Computed values

Task: estimate the harmonic transition-state theory on rev-vdW-DF2 result for BCl_ads → B_ads + Cl_ads on the (111) surface of molybdenum (remark: this method missed its lab check on barriers; the saddle has no imaginary mode on a rigid slab; the saddle is mainly another motion than the bond's breaking).
Answer: 200 °C forward rate constant, log10(k/s⁻¹) 12.3, 300 °C forward rate constant, log10(k/s⁻¹) 12.4, 400 °C forward rate constant, log10(k/s⁻¹) 12.4 and log10 of the site-normalized backward rate constant in s⁻¹ at unit coverages, 300 °C 4.7

Q: What does harmonic transition-state theory on RPBE//rev-vdW-DF2 give for the Langmuir–Hinshelwood step cyclo[C(CH2CH3)CCHCHCH](a) + O(a) → cyclo[C(CHCH3)CCHCHCH](a) + OH(a) over Ru(10-15)?
A: The lg(kf/s⁻¹) at 200 °C, site-normalised, unit coverages is -0.2, the lg(kf/s⁻¹) at 300 °C, site-normalised, unit coverages is 2.1, the lg(kf/s⁻¹) at 400 °C, site-normalised, unit coverages is 3.8 and the log10 of the site-normalized backward rate constant in s⁻¹ at unit coverages, 300 °C is 2.9.